First-principles data

Na2ZnSiSe4(100) (I-4, tetragonal), 6.7 Å slab by DFT-PBEsol -> ionization energy 5.62 eV
TiPt3CuAg (Pm, monoclinic) by r2SCAN+SOC -> density of states within about 0.4 eV of the Fermi level 0.415 states/eV per atom, energy of mixing from TiPt3Ag2 and TiPt3Cu2 in the Cmmm structure 20.65 meV/atom
NbMo2Ir (Ama2, orthorhombic) by DFT-PBEsol -> volume 15.6 Å³/atom
Pd2P (Fm-3m, cubic), substitutional copper impurity at the palladium site (Cu_{Pd}), sublattice concentration 1/16 by PET-OMat-S (machine-learned potential) -> substitution energy 0.67 eV
CaO (P63/mmc), (11-20) surface, 9.9 Å film by DFT (r2SCAN) -> electron affinity 1.09 eV; vs lab value: CaO (Fm-3m): electron affinity 1 eV
FrAlGe (P4/nmm, tetragonal), substitutional arsenic impurity at the germanium site (As_{Ge}), sublattice concentration 1/8 by DFT (r2SCAN) -> lattice constant a 4.379 Å, lattice constant c 9.912 Å, mean distance from the doped site to its 4 nearest neighbours 2.650 Å, change in volume per atom -0.461 %
Ag2CuAsSe4 (I-4), P substituting for As, 1 in 5 by DFT (r2SCAN) -> computed widest gap near the Fermi level 0.311 eV, computed gap between filled and empty levels 0.027 eV
Ni5Ge(100) (Cmmm, orthorhombic), 7.1 Å slab by v2-sregTM -> density of states within about 0.2 eV of the Fermi level 1.001 states/eV per atom, spin polarisation near the Fermi level -44.26 %, largest spin moment on one atom 0.503 μB